DFT results

crystal; space group; case; method; remark; result; lab value
cubic C3MoNa; Pm-3m, #221; cell parameters taken from NaMoO3; PET-MAD-S 1.6 (machine-learned potential); -; "G_Hill 74.19 GPa; VRH Young's modulus 202.4 GPa; C11 696.7 GPa; C12 24.24 GPa; C44 6.18 GPa; Poisson's ratio ν_H in the Hill approximation 0.364"; -
monoclinic GaN6Sc3Y2; C2/m, #12; -; r²SCAN; -; "G_Hill 109.3 GPa; VRH Young's modulus 275.4 GPa"; -
trigonal Al3As2P; P3m1, #156; -; GFN1-xTB (tight binding); -; "G_Hill 31.05 GPa; VRH Young's modulus 80.89 GPa; C11 117.8 GPa; C12 47.86 GPa; C13 39.34 GPa; C33 125.9 GPa"; -
rock-salt NbC; Fm-3m; -; GGA-PBE; doubtful; "G_Hill 209.5 GPa; C11 665.3 GPa; Poisson's ratio ν_H in the Hill approximation 0.218; polycrystalline longitudinal elastic wave velocity v_l 8.668 km/s; S-wave velocity of the polycrystalline material 5.205 km/s; Debye temperature Θ_D from the average sound velocity 764.7 K"; shear modulus 200 GPa (cubic, 293 K), C11 620 GPa (rock salt, single crystal), Poisson's ratio 0.22 (298 K), Debye temperature 742 K (from elastic constants, per gram-atom of alloy)
Ba2TiTaO6; P4/mmm; -; SevenNet-0 (machine-learned potential); -; "G_Hill 84.37 GPa; VRH Young's modulus 214.0 GPa; C11 282.1 GPa; C12 104.5 GPa; C13 96.54 GPa; C33 233.6 GPa"; -
monoclinic IrPdSi2; P21/m, #11; -; SevenNet-l3i5 (machine-learned potential); -; "G_Hill 38.39 GPa; VRH Young's modulus 106.5 GPa"; -
cubic O3SnZr; Pm-3m, #221; at 5 GPa; BLYP; -; "G_Hill 75.71 GPa; VRH Young's modulus 197.5 GPa; C11 312.1 GPa; C12 95.83 GPa; C44 59.43 GPa"; -
monoclinic Al3N8Sc5; P2/m, #10; ordered Pm structure with 54% unlike-atom pairs; MACE-MPA-0 (machine-learned potential); -; "G_Hill 137.5 GPa; VRH Young's modulus 325.4 GPa; ΔE relative to the Pm ordered structure (33% unlike pairs) 52.60 meV/atom"; -
orthorhombic AsBGa2Sb2; Imm2, #44; -; PET-OMat-S (machine-learned potential); -; "G_Hill 34.74 GPa; VRH Young's modulus 87.42 GPa; Poisson's ratio ν_H in the Hill approximation 0.258; Vickers hardness (empirical model) 5.245 GPa; polycrystalline longitudinal elastic wave velocity v_l 4.418 km/s; S-wave velocity of the polycrystalline material 2.522 km/s"; -
orthorhombic MoN3TaW; Amm2, #38; -; PET-MAD-S 1.6 (machine-learned potential); -; "G_Hill 137.8 GPa; VRH Young's modulus 355.9 GPa; Poisson's ratio ν_H in the Hill approximation 0.291; polycrystalline longitudinal elastic wave velocity v_l 5.895 km/s; S-wave velocity of the polycrystalline material 3.198 km/s; Debye temperature Θ_D from the average sound velocity 487.8 K"; -
rhombohedral Cr3Si4Ta; R3, #146; -; MACE-MPA-0 (machine-learned potential); -; "G_Hill 86.57 GPa; VRH Young's modulus 224.6 GPa; C11 279.6 GPa; C12 119.7 GPa; C13 130.0 GPa; C33 354.8 GPa"; -
orthorhombic CuGaZn; Pmmm, #47; -; PET-OMAD-S (machine-learned potential); -; "G_Hill 34.03 GPa; VRH Young's modulus 90.55 GPa; Poisson's ratio ν_H in the Hill approximation 0.330; polycrystalline longitudinal elastic wave velocity v_l 4.346 km/s; S-wave velocity of the polycrystalline material 2.187 km/s; Debye temperature Θ_D from the average sound velocity 293.1 K"; -
cubic CdCl3Rb; -; -; PET-OMAD-S (machine-learned potential); -; "G_Hill 15.18 GPa; VRH Young's modulus 39.83 GPa; C11 66.34 GPa; C12 19.68 GPa; C44 11.31 GPa; Poisson's ratio ν_H in the Hill approximation 0.312"; -
trigonal CdTe2Zn; P3m1, #156; -; bond-order (force field); -; "G_Hill 19.15 GPa; VRH Young's modulus 50.34 GPa; C11 67.74 GPa; C12 37.96 GPa; C13 28.53 GPa; C33 82.01 GPa"; -
cubic Cl3Mn3N; Pm-3m, #221; -; PET-OMat-S (machine-learned potential); -; "G_Hill 28.18 GPa; VRH Young's modulus 72.81 GPa; C11 99.06 GPa; C12 37.91 GPa; C44 26.69 GPa"; -
trigonal MoN2W; P-3m1, #164; -; SevenNet-l3i5 (machine-learned potential); -; "G_Hill 123.0 GPa; VRH Young's modulus 327.3 GPa; C11 472.6 GPa; C12 246.8 GPa; C13 210.6 GPa; C33 617.7 GPa"; -